α-GaN, gold interstitial (Au_{i}), charge +2, spin 1/2, about Cs symmetry, nucleus: Ga with 4 N at 1.95 to 1.98 Å, 2.75 Å from the atom with the most spin by HSE06 (remark: the isotropic part lacks core polarization) → principal value of A(⁶⁹Ga) closest to zero -15.2 MHz, ⁶⁹Ga A-tensor eigenvalue of intermediate magnitude -16.9 MHz, largest-magnitude principal value of the ⁶⁹Ga hyperfine tensor -17.2 MHz